DFT results

| Compound | Symmetry | Case | Method | Remark | Result |
|---|---|---|---|---|---|
| Σ9 (111)/(-1-15)[1-10] asymmetric tilt grain boundary in rock-salt MgO | - | - | HSE06 hybrid DFT | not checked against measurements | grain boundary formation energy 2.281 J m-2 |
| amorphous In-Zn-O with In:Zn = 1:3 | - | O atom (neighbours Zn at 2.05 Å (which has 4 O), Zn at 2.05 Å (4 O), Zn at 2.13 Å (3 O), In at 2.16 Å (5 O); 1.91 Å from the defect) at an O vacancy (charge 0; the missing O was bonded to 1 In and 3 Zn; nearest metals Zn at 1.4 Å, Zn at 1.8 Å, In at 2.0 Å, Zn at 2.5 Å and Zn at 3.1 Å) | r2SCAN with a full core hole | such values missed their lab check; a learned potential made the glass; the structure isn't a minimum in HSE06 | O K-edge XANES onset shift (same atom, with defect minus without) -0.87 eV; change in oxygen K-edge X-ray absorption centroid energy from that of the same atom without the defect -0.05 eV |
| gas-phase dissociation OAc⁺ (rearranged) → CO2 + CH3⁺ | - | parent molecule: the neutral radical of the acetato ligand | ωB97M-V//ωB97X-D3(BJ) | not checked against measurements | ΔE of dissociation at 0 K 1.51 eV |
| polar orthorhombic (Pca21) HfO2 with Y on 12.5% of the cation sites and compensating vacancies on 3.12% of the O sites, with the dopants filling adjacent cation planes in turn, normal to the polar phase's a axis | - | stress-free, Hf28Y4O62 cell | r2SCAN+rVV10 | - | mass density 9.740 g/cm3; effective infrared-active mode frequency 289 cm-1 |
| regular Hf–O bond near the interface between amorphous InGaZn₄O₇ and amorphous HfO₂ on top of it | - | 0.9 Å into the amorphous HfO2 from interface 1, total charge 0, reaction: Hf-O + H2 → Hf-H + H-O | r2SCAN+rVV10 + transition-state theory with a kT/h prefactor | one path at one site in one model; the reactants have a lower arrangement; not checked against measurements | log10(k_forward [s⁻¹]), ZPE included, at 125 °C 10.7; log10(k_forward [s⁻¹]), ZPE included, at 400 °C 11.9 |
| hydrogenated a-SiC containing 42 atom % H (Si₄₀C₄₄H₆₀ supercell) | - | one H2O molecule, bottleneck geometry for a single cell: centre to nearest atom of the empty glass 1.4 Å, shortest guest–glass separation H···H 1.45 Å | r2SCAN on r2SCAN+rVV10 geometries | not checked against measurements; the glass is a bond-switching model | ETS − E_gas for permeation (TS: highest point of the easiest path through the glass, gas: free-gas reference state) 0.57 eV; Ea for diffusion (highest transition state on the easiest route through the glass vs. the most stable site) 0.82 eV |
| Si | - | Hᵢ-Cᵢ pair, charge 0, spin 1/2, about C1 symmetry, nucleus: Si with 1 C at 1.91 Å and 3 Si at 2.32 to 2.44 Å, 2.77 Å from the atom with the most spin | PBEsol on HSE06 geometries | - | Voronoi spin population of the atom 0.022 electrons |
| amorphous In-Ga-Zn oxide (In:Ga:Zn = 2:1:1) | - | Ga atom (bonded to 4 O at 1.82 to 1.94 Å), defect-free, quenched sample 1 | LAK on r2SCAN geometries | such values missed their lab check; a learned potential made the glass; the sign means little, as η is near 1 | C_Q(⁷¹Ga) -15.9 MHz |
| gas-phase dissociation Cu(acac)(CNMe)⁺ → Cu(CNMe) + acac⁺ (rearranged) | - | CNMe: methyl isocyanide, acac: acetylacetonato | ωB97M-V//ωB97X-D3(BJ) | not checked against measurements; the double hybrid and the other functionals disagree | ΔE of dissociation at 0 K 5.81 eV |
| the gas-phase reaction Mo(CO)5 + Si(NH2)4 → MoH(NHSi(NH2)3)(CO)5 | - | second reactant: a molecular model of an amino group; surface modeled: silicon nitride | ωB97X-D3(BJ) | - | Mo Hirshfeld charge (first reactant) 0.27 e; d(H–N) of the reacting bond in the second reactant 1.01 Å; H-N Mayer BO (reacting bond, reactant 2) 0.95 |
| α-quartz SiO2 | P3221 | C on Si's site next to N on O's site, charge 0, spin 1/2, about C1 symmetry, nucleus: O with 1 C at 1.39 Å and 1 Si at 1.64 Å, 2.26 Å from the atom with the most spin | PBEsol on HSE06 geometries | - | isotropic ¹⁷O hyperfine constant A_iso -26.7 MHz; anisotropic part b of the ¹⁷O hyperfine interaction (A∥ = a_iso + 2b) -13.2 MHz; quadrupolar coupling constant χ of oxygen-17 -9.54 MHz; Voronoi spin population of the atom 0.076 electrons |
| the reaction IrCp(CO)2(g) + 1/4 CH3OH(g) → Ir(s) + CpH(g) + 9/4 CO(g) | - | - | ωB97M(2) with measured sublimation enthalpies | the same calculation in ωB97M-V missed its lab check | 298 K reaction enthalpy 1.81 eV |
| (0001)-oriented α-Al₂O₃ with a hydroxylated surface (15.3 bridging OH sites/nm²) | - | band of the skeletal bend at Al bonded to six O (mixed with the Hf-O stretch of O bonded to two Al and Hf; Al-O stretch of O bonded to two Al and Hf; one mode per cell) at the reacting site before the step O-H* + O-HfCl3* → (O)2HfCl2* + HCl (earlier: HfCl4 binds at O-H and loses Cl as HCl), A_cell = 1.4 nm² | r2SCAN+rVV10 | not checked against measurements | IR intensity per cell with the field normal to the surface 95 km/mol |
| Ni | Fm-3m | atomic S_ads on the (111) face, unreconstructed vicinal (557), A-type steps, 12.0 Å terraces, one S per 7.3 Å of step, S in an hcp site at the step, bound to 2 edge and 1 terrace Ni atoms | DFT (PBEsol) | - | magnetic moment on the S atom 0.0 μB |
| strontium substituted for lead at the head-to-tail 90° (101) domain boundary in tetragonal PbTiO₃ | - | one defect per 89 Å² of domain wall, in charge state 0, at reduced coordinates (0, 0, 0) of the nonpolar parent cell | r2SCAN+rVV10 | - | shortest strontium bond at the most stable domain-wall position 2.61 Å; Bader charge of Sr at its most stable site at the domain wall 1.64 e; shortest strontium bond in the energetically preferred domain 2.60 Å; net atomic charge of Sr from Bader analysis, preferred domain 1.64 e |
| SiCl₂CH₂CHCH₂(a) → SiClCH₂CHCH₂(a) + Cl(a) on the Si-terminated (111) face of NiSi₂ | - | - | harmonic transition-state theory on RPBE//rev-vdW-DF2 | - | log10 k_fwd (s⁻¹) at 200 °C 5.0; log10 k_fwd (s⁻¹) at 300 °C 6.3; log10 k_fwd (s⁻¹) at 400 °C 7.2; log10(k_rev/s⁻¹) at 300 °C, per site at unit coverages 4.6 |
| the reaction Al(CH3CH(CH2)CH3)3F* + TiF3* → Al(CH3CH(CH2)CH3)2F* + Ti(CH3CH(CH2)CH3)F3* on Al-terminated γ-TiAl(110) | - | - | harmonic transition-state theory on r2SCAN+rVV10//rev-vdW-DF2 | the same calculation in rev-vdW-DF2 missed its lab check on barriers; the energy of spin polarization is rev-vdW-DF2's; the slab's lower magnetic state isn't used | lg(kf/s⁻¹) at 200 °C, site-normalised, unit coverages 9.4; lg(kf/s⁻¹) at 300 °C, site-normalised, unit coverages 9.9; lg(kf/s⁻¹) at 400 °C, site-normalised, unit coverages 10.3 |
| P42/mnm SnO₂ with [Br_O] = 1.7×10²¹ cm⁻³ (3.12% of O sites) | - | periodic array of neutral dopants, at the undoped r2SCAN lattice, site symmetry m, no spin-orbit coupling | HSE06 on r2SCAN geometries | not checked against measurements; another form is close in energy, and other methods may prefer it | doped-to-undoped band velocity ratio at the Fermi surface, corrected for supercell band folding 0.99; spectral weight of the unfolded band at the Fermi surface 94 %; Br contribution to the band at the Fermi level 2.2 %; host band weight on the substitution site before doping (at the Fermi surface) 1.5 % |
| amorphous InGaZnO4 of low density (4.75 g/cm³) | - | In atom (with a share of the trapped electrons; neighbours O at 2.12, 2.17, 2.20 and 2.57 Å; nearest metal Ga at 2.95 Å; 1.68 Å from the defect) at an O vacancy (charge 0; the missing O was bonded to 1 In, 1 Ga and 1 Zn; nearest metals In at 1.7 Å, Ga at 1.7 Å, Zn at 2.4 Å, Ga at 3.0 Å and Zn at 3.7 Å) | r2SCAN meta-GGA | a learned potential made the glass | gain ΔNs in sphere-integrated s-state occupation, referenced to the same atom in the defect-free system 0.11 |
| oxygen vacancy (V_O) close to the interface between amorphous HfO₂ and amorphous SiO₂ | - | 1.2 Å into the amorphous HfO2 from interface 1, total charge +2, reaction: H in the O vacancy + H on a nearby anion → the vacancy + H2 | r2SCAN + transition-state theory with a kT/h prefactor | one path at one site in one model; an end point may not be fully relaxed; may include a change elsewhere in the stack; the path dips below its start; the reactants have a lower arrangement; not checked against measurements | log10(k_forward [s⁻¹]), ZPE included, at 125 °C 6.8; log10(k_forward [s⁻¹]), ZPE included, at 400 °C 9.5 |
| TiBe12 | I4/mmm | r2SCAN structure | LAK | - | ballistic conductance per unit area across the (001) plane 0.798 ×10¹⁵ S/m²; ballistic conductance per unit area across the (100) plane 0.476 ×10¹⁵ S/m²; ballistic conductance per unit area across the (110) plane 0.503 ×10¹⁵ S/m²; ballistic conductance per unit area across the (101) plane 0.741 ×10¹⁵ S/m²; ballistic conductance per unit area across the (111) plane 0.707 ×10¹⁵ S/m² |
| interstitial C at the coincidence interface of Pnma NiSi(010) with two sheets of graphene | - | one solute in every 1.13 nm², 4:21 surface cells coincident, 12.6° twist, graphene lattice strained by 2.4% and 1% | r2SCAN+rVV10 | not checked against measurements; an idealized interface, with no sites tried inside the graphene | free surface segregation energy, bulk NiSi interstitial site → NiSi fracture surface (negative when surface-bound) -2.61 eV |
| H–P bond scission of PH* to H* + P* over the Al/Ir termination of IrAl(110) | - | - | r2SCAN+rVV10//rev-vdW-DF2 | the same calculation in rev-vdW-DF2 missed its lab check; the saddle is mainly another motion than the bond's breaking | intrinsic activation energy of the surface step, from the adsorbed reactant 0.55 eV |
| reaction 38/3 CuAl2(s) + Cu(P(CH3)3)Cp(g) → 8/3 Al4C3(s) + 41/3 CuAl(s) + AlP(s) + 7 H2(g) | - | - | RPBE//rev-vdW-DF2 | this method missed its lab check, putting depositions too far uphill | E_elec(products) − E_elec(reactants) -0.82 eV; thermodynamic driving force as ΔG of reaction at 200 °C, each gas at 1 bar -4.57 eV; thermodynamic driving force as ΔG of reaction at 300 °C, each gas at 1 bar -5.03 eV; thermodynamic driving force as ΔG of reaction at 400 °C, each gas at 1 bar -5.50 eV |